Computed values

Calculations on the (100) RhGa3O6 surface (P21/m, No. 11) with r²SCAN (remark: on (100), O next to Rh, H to O) yield a final-state energy EFS for H2O dissociation onto adjacent sites, with this calculation's XC functional of -0.77 eV.